First-principles data

When KAlSi [P-6m2] is calculated with LDA, the computed minimum direct energy gap is 0.703 eV.
We ran vdW-DF3-opt1 on Hf3S3SeTe2 [P31m] and found that its near-Fermi-level density of states (DOS, window half-width ≈ 0.2 eV) is 0.118 states/eV per atom.
When rhombohedral AlNb2C [#160] is calculated with PET-OMat-S (machine-learned potential), the atomic volume is 14.8 Å3/atom.
We ran HSE06 on monoclinic InZnPd10 [#12] and found that its formation energy is -0.39 eV atom⁻¹.
We ran HSE12 on L10 RhV and found that its near-Fermi-level density of states (DOS, window half-width ≈ 0.2 eV) is 0.692 states/eV per atom and its average vF is 6.675 10⁵ m/s.
When TaMo2Cu6Al3 [Cmmm] is calculated with rev-vdW-DF2, the near-Fermi-level density of states (DOS, window half-width ≈ 0.4 eV) is 0.374 states/eV per atom.
When tetragonal RuMo2Ti2 [#139] is calculated with vdW-DF2, the near-Fermi-level density of states (DOS, window half-width ≈ 0.2 eV) is 0.488 states/eV per atom.
When L12 Pt3Mn is calculated with r2SCAN (remark: without LO-TO splitting), the ω_max(Γ) is 208 cm^-1.